*BH2Br → *BH2 + *Br over Mo(321) | optB88-vdW//rev-vdW-DF2 (remark: not checked against measurements) | reaction energy relative to isolated adsorbed species, without coadsorbate interactions -1.50 eV
reaction Ti(NH3)(Cp)* → Ti(Cp)* + NH3* on N/Ti-terminated TiN(100) | rev-vdW-DF2 (remark: the saddle has no imaginary mode on a rigid slab) | dTS(Ti-N), breaking bond 3.17 Å | net Bader charge of the adsorbate at the transition state 0.43 e | ΔZPE‡ (forward) 0.00 eV
gaseous Fe(CO)4(OH2)⁺, cation of: aquatetracarbonyliron | ωB97M-V//ωB97X-D3(BJ) | 2S+1 (ground state) 2
non-crystalline InGaZnO4, Ga atom (bonded to 4 O; to 5 O without the defect; 2.15 Å from the defect) at an O vacancy (charge +2; the missing O was bonded to 2 Ga and 1 Zn; nearest metals Ga at 2.1 Å, Zn at 2.2 Å, Ga at 2.6 Å, Zn at 3.0 Å and In at 3.2 Å) | LAK on r²SCAN geometries (remark: such values missed their lab check; a learned potential made the glass) | ⁷¹Ga quadrupole coupling constant (C_Q) -13.5 MHz
single hydrogen atom at an oxygen vacancy site in amorphous In-Ga-Zn oxide, cation ratio In:Ga:Zn = 1:3:6, EF at the CBM, chemical potentials referenced to ½O2 and ½H2 | hybrid DFT (HSE06) (remark: a learned potential made the glass; not checked against measurements) | formation energy standard deviation among defect sites, charge +1 0.35 eV
Ir(acac)3* decomposition to Ir(acac)2* and acac* over Ir(211), acac: acetylacetonate | harmonic transition-state theory on rev-vdW-DF2 (remark: this method missed its lab check on barriers; DFT didn't follow the whole path) | log₁₀ of the forward rate constant kf (s⁻¹) at 200 °C 1.1 | log₁₀ of the forward rate constant kf (s⁻¹) at 300 °C 3.3 | log₁₀ of the forward rate constant kf (s⁻¹) at 400 °C 4.9 | log10 of the reverse rate coefficient in s⁻¹ per surface site at 300 °C, for unit coverages of the reacting species -27.6 | log10 of the reaction probability per gas-surface collision at 300 °C 0.0
cleavage of the Si–H bond in the SiH(GeH3)2–H cluster model of SiGe by OH⁻ in aqueous solution, 3 additional explicit water molecules, 1 M etchant, associative mechanism | DLPNO-CCSD(T)/CBS//B3LYP-D4 plus ωB97M-V/SMD solvation (remark: this method missed its lab check; in ωB97M-V/SMD it lies below a neighboring minimum, so is no barrier from that side) | Gibbs energy ΔG of transition state 3 (hydrogen transfer step) with respect to infinitely separated reactants at 25 °C 63.6 kJ mol⁻¹
fluorite calcium fluoride, nickel interstitial (Ni_i), Δμi = 0 for all elements, relative to the elemental phases | hybrid DFT (HSE06) (remark: a lower state may be missing; a hybrid suits this metal reservoir poorly; not checked against measurements) | formation energy (EF = Eg/2) 2.48 eV | favored charge state for the Fermi level at the gap center 1 e | formation energy (charge +3, Fermi level at VBM) -7.48 eV | formation energy (charge +2, Fermi level at VBM) -6.95 eV | formation energy (charge +1, Fermi level at VBM) -2.24 eV | formation energy (charge 0, Fermi level at VBM) 5.26 eV
CuAu-I Ga0.5Al0.5As, substitutional silicon impurity at the gallium site (SiGa), chemically ordered alloy | hybrid DFT (HSE06) (remark: this method missed its lab check) | highest stable charge state 1 e | lowest stable charge state 0.00 e
gaseous WOS, name: oxosulfidotungsten | B2GP-PLYP-D3(BJ)//ωB97X-D3(BJ) (remark: a ground state's spin is unsure) | singlet–triplet electronic energy gap (ET − ES) 0.04 eV
formation of neutral [Ni(CH2N5)(OH)(H2O)4] and H⁺ from the [Ni(CH2N5)(H2O)5]⁺ cation in water, ligand, in any protonation state: 5-aminotetrazolate | ωB97M-V/C-PCM//B3LYP-D4 with no outer waters and a literature proton hydration energy (remark: the same calculation in ωB97M-V/SMD missed its lab check) | negative base-10 logarithm of the acid dissociation constant at 25 °C 11.3
W(110) (clean surface), S atom (bonded to 2 C, and to W of the surface) of intact adsorbed thiophene, coverage 0.88 × 10¹⁴ cm⁻² | r²SCAN ΔSCF on r²SCAN+rVV10 geometries (remark: its lab check passed, but had no case like this; at best metastable, as a reacted form is lower) | S 2p3/2 XPS peak position on a Fermi-referenced binding-energy scale calibrated with one measured line 163.28 eV
isolated V⁰–Ir⁰ atom pair, lowest electronic state found, positive when Ir carries the partial positive charge | scalar-relativistic r²SCAN | dipole at 0.7 Å internuclear separation -2.68 D | dipole at 0.8 Å internuclear separation -2.30 D | dipole at 0.9 Å internuclear separation -2.42 D | dipole at 1 Å internuclear separation -2.64 D | dipole at 1.1 Å internuclear separation -2.72 D | dipole at 1.2 Å internuclear separation -3.02 D
amorphous oxide of In and Zn in the atomic ratio 1:1, In atom (bonded to 6 O; 3.96 Å from the defect) at interstitial H (charge -1; as H on metal; nearest metals Zn at 1.7 Å, In at 1.9 Å, Zn at 2.5 Å, Zn at 3.2 Å and In at 3.3 Å) | DFT (r2SCAN) (remark: not checked against measurements; a learned potential made the glass; usually not the lowest form at this charge; without the cell's charged background, about 0.2 eV higher per unit of positive charge; with the core hole its sign may differ) | In 1s binding energy shift in the initial-state approximation, relative to the In mean in the pristine film -0.52 eV | defect-induced initial-state shift in the In 1s binding energy of the same atom -0.33 eV
bare Cu(111), surface Cu atom (bonded to 9 Cu, and to Si of the adsorbate; level with the adsorbate-free surface's top heavy atom; one of 3 alike) beside reacted SiBr4 (split into Br3Si (on Cu) and Br (on Cu)), coverage 1.14 per nm² | r²SCAN+rVV10 (remark: other products may be lower) | shortest Cu–Cu bond 2.47 Å | longest Cu–Cu bond length 2.54 Å | Cu–Si bond length to the adsorbate 2.47 Å
wurtzite AlN doped with O (12.5% of anion sites), charge-compensated by cation vacancies (4.17% of cation sites), free of stress, Al46N42O6 per cell, coherent 180° polarization switching through the hexagonal layered form | DFT (PBEsol) (remark: not checked against measurements) | barrier height for polarization switching 162.4 meV per formula unit | reaction energy of polarization switching, E_final − E_initial, without dopant rearrangement 0.0 meV per formula unit
cerium-doped HfO2 in the polar Pca2_1 phase, Ce on 6.25% of cation sites, (111) film, -2% biaxial strain, Hf30Ce2O64 SQS cell, homogeneous polarization switching with polar and spacer layers interchanged | DFT (PBEsol) (remark: the same calculation in r2SCAN+rVV10 missed its lab check; real films switch at far lower fields) | forward-switching intrinsic Ec, from the steepest gradient of the energy–polarization path 11.9 MV/cm | backward intrinsic coercive field (maximum-slope estimate from the switching path) 11.6 MV/cm
acid ionization [In(C2H6O7P2)(OH)(H2O)3](aq) ⇌ H⁺(aq) + [In(C2H5O7P2)(OH)(H2O)3]⁻(aq), ligand, in any protonation state: 1-hydroxyethane-1,1-diphosphonate | r²SCAN-D4/SMD//B3LYP-D4 with no outer waters and a literature proton hydration energy (remark: the same calculation in ωB97M-V/SMD missed its lab check; the method's mean absolute error on like measurements is 4.0 log units) | negative base-10 logarithm of the acid dissociation constant at 25 °C 2.0
wurtzite AlN doped with 25% Gd on the cation sites, σ = 0, single SQS configuration, Al36Gd12N48 | r²SCAN+rVV10 (remark: this method missed its lab check) | electromechanical coupling coefficient k_t² 8.7 %
a-In–Ga–Zn–O with cation ratio In:Ga:Zn = 1:3:2, O atom (neighbours Ga at 1.85 Å (which has 4 O), Ga at 1.87 Å (3 O), In at 2.19 Å (5 O); 2.65 Å from the defect) at an O vacancy (charge +1; the missing O was bonded to 3 In and 1 Ga; nearest metals Ga at 1.8 Å, In at 2.4 Å, In at 2.5 Å, In at 2.6 Å and Zn at 3.0 Å) | DFT (r2SCAN) (remark: not checked against measurements; a learned potential made the glass; this form is never the stable one in HSE06) | ¹⁷O Fermi contact term -62.9 MHz | principal ¹⁷O hyperfine coupling constant of smallest magnitude -54.2 MHz | principal ¹⁷O HFCC (middle in magnitude) -54.2 MHz | ¹⁷O hyperfine principal value (largest in magnitude) -80.3 MHz
HfO2/SiO2 gate stack on Si0.75Ge0.25(001) biaxially strained to Si, Si atom (bonded to 3 Si at 2.33 to 2.38 Å and 1 Ge at 2.43 Å; 3.0 Å into the Si0.75Ge0.25 from the Si0.75Ge0.25/SiO2 interface at the channel's upper face) in a stack | hybrid DFT (HSE06) (remark: one small model of the interface; the alloy is an ordered stand-in) | ground-state intrinsic atomic orbital charge q_IAO of Si 0.03 e
isolated Cd⁰–Pt⁰ atom pair, pair energy minus the sum of the isolated-atom energies, lowest state found | scalar-relativistic MP2 (remark: not checked against measurements; lacks spin-orbit coupling, which matters here; less sure, as one determinant describes the pair poorly) | pair interaction energy at an interatomic distance of 2.2 Å -1.003 eV | pair interaction energy at an interatomic distance of 2.4 Å -1.325 eV
m-zirconia, substitutional mercury impurity at the zirconium site (HgZr), ground-state configuration in each charge state | DD-r²SCAN (remark: not checked against measurements) | lowest principal value of the force dipole tensor at defect charge q = -2, Fermi level at the top of the valence band (positive when it dilates the crystal) 7.1 eV | intermediate principal double-force moment of the defect (elastic dipole, positive = expansive), charge -2, Fermi level at the top of the valence band 12.7 eV | maximum eigenvalue of the elastic dipole tensor Pij for q = -2 and EF = E_VBM (positive = expansive) 18.8 eV
one Re atom on free-standing monolayer 1H-TaS2 with one Ta vacancy | r²SCAN+rVV10 on rev-vdW-DF2 geometries (remark: not checked against measurements; the top is a crossing of two electronic states; leaving the opening costs more; noisy, as this method makes the sheet falsely magnetic) | penetration barrier through the sheet from the most stable site 6.02 eV